First-principles data

r2SCAN+rVV10//rev-vdW-DF2 run on reaction Co(CH3C(O)CHC(CH2)O)(acac)2* → Co(acac)2* + CH3C(O)CHC(CH2)O* on Si-terminated CoSi2(111), acac: acetylacetonate (remark: this method puts whole depositions too far uphill) finished: ΔE_rxn (species adsorbed separately) = -0.82 eV
PBE0-D3(BJ) run on gas-phase reaction ZrCp2(NEtMe)2 → ZrCp2(NEtMe) + NEtMe finished: Zr-N internuclear distance to the outgoing ligand in the undissociated reactant = 2.089 Å, total Wiberg-Mayer bond order to the dissociating ligand = 0.92, relaxed force constant of the cleaved bond, before cleavage = 233 N/m, Bader fragment charge of the leaving ligand before dissociation = -0.58 e, unrelaxed electronic dissociation energy = 339 kJ/mol